DFT results

| Formula | System | Method | Density of states within about 0.2 eV of the Fermi level [states/eV per atom] |
|---|---|---|---|
| CaF2-type NiSi2(111) slab | t_film = 18.7 Å | DFT-PBE | 0.309 |